DFT results

With r2SCAN+U+rVV10, we obtain for CrFe2Cl8 (No. 8) a magnetization of 0.25 T. Calculations on Fr2EuF4 (I4/mmm) with r2SCAN yield a magnetization of 0.46 T and a spin polarization P at the Fermi energy of 90 %.